Calculated properties

| compound | space group | case | method | remark | result | expt. |
|---|---|---|---|---|---|---|
| MnTe | #194 | +1% biaxial strain in the (0001) plane | HSE06 | - | maximum site-projected spin moment 4.325 μB | unstrained MnTe (NiAs type, P63/mmc): ordered moment = 5 μB (for Mn) |
| BaSrLaFeO6 | #216 | - | PBEsol+U | not the ground state | maximum site-projected spin moment 2.758 μB | - |
| K3FeO4 | #139 | - | LDA | - | maximum site-projected spin moment 2.836 μB | - |
| Ca2OsBiO6 | R-3 | -2% biaxial strain in the (0001) plane | PBEsol | - | maximum site-projected spin moment 1.924 μB; E(ε) − E(0) 7.237 meV per atom; average in-plane normal stress (+ tensile, − compressive) -5.588 GPa | - |